First-principles data

formula & symmetry & system & method & remark & result \\
\hline
Mg$_2$CdZnSe$_4$ (magnesium cadmium zinc selenide) & Pm, no. 6 & uniaxial [100] strain of +2% & revPBE & - & E$_{strained}$ − E$_{unstrained}$ 2.201 meV per atom; uniaxial tensile stress (negative in compression) 1.271 GPa \\
Si$_2$CGe & R3m, no. 160 & uniaxial [11-20] strain of +1.5% & PET-OMat-S (machine-learned potential) & - & E$_{strained}$ − E$_{unstrained}$ 1.223 meV per atom; uniaxial tensile stress (negative in compression) 1.687 GPa \\
C & - & two-dimensional (2D) nanosheet, uniaxial strain of -0.5% in the sheet plane, transverse to the shortest primitive vector & AIREBO (force field) & - & E$_{strained}$ − E$_{unstrained}$ 0.556 meV per atom; uniaxial stress as force per unit width (positive for tension) -1.420 N/m \\
AlBNP & P-6m2, no. 187 & uniaxial [11-20] strain of -4.5% & DFT-LDA & - & E$_{strained}$ − E$_{unstrained}$ 36.43 meV per atom; uniaxial tensile stress (negative in compression) -18.66 GPa \\
cubic PbF$_2$ & - & +4.5% shear deformation between [110] and [001] & DFT (PBE) & - & E$_{strained}$ − E$_{unstrained}$ 2.280 meV per atom; shear stress 0.902 GPa \\
Bi-IV & - & biaxially strained by +0.5% in the (100) plane & DFT (PBEsol) & doubtful & E$_{strained}$ − E$_{unstrained}$ 0.377 meV per atom \\
NbMoS$_4$ (niobium molybdenum sulfide) & - & two-dimensional (2D) nanosheet, strained +2% along both in-plane axes & PET-OMat-S (machine-learned potential) & - & E$_{strained}$ − E$_{unstrained}$ 10.04 meV per atom; mean in-plane 2D stress (positive = tensile) 2.421 N/m \\
L12 PdAu$_3$ & Pm-3m, no. 221 & uniaxial [001] strain of +1.5% & PET-OMat-S (machine-learned potential) & - & E$_{strained}$ − E$_{unstrained}$ 0.510 meV per atom; uniaxial tensile stress (negative in compression) 0.630 GPa \\
Te-I & - & biaxially strained by +1.5% in the (0001) plane & PBE+D3(BJ) & - & E$_{strained}$ − E$_{unstrained}$ 1.871 meV per atom; average in-plane stress (σ$_{xx}$ + σ$_{yy}$)/2 (tensile > 0) 0.611 GPa \\
Cd$_4$ZnSeS$_4$ & Cm, no. 8 & uniaxial [010] strain of +1.2% & BLYP & - & E$_{strained}$ − E$_{unstrained}$ 0.590 meV per atom; uniaxial tensile stress (negative in compression) 0.614 GPa \\
Mg$_5$Cd$_2$O$_7$ (magnesium cadmium oxide) & C2/m, no. 12 & biaxially strained by -1% in the (001) plane & PET-OMat-S (machine-learned potential) & - & E$_{strained}$ − E$_{unstrained}$ 1.880 meV per atom; average in-plane stress (σ$_{xx}$ + σ$_{yy}$)/2 (tensile > 0) -2.801 GPa \\
SnSi2O6 & C2 & +2% uniaxial strain along [001] & rigid-ion Morse (force field) & doubtful: it relaxed to a cell whose proportions differ from the given one's by over 8% & E$_{strained}$ − E$_{unstrained}$ 0.928 meV per atom; uniaxial tensile stress (negative in compression) 0.995 GPa \\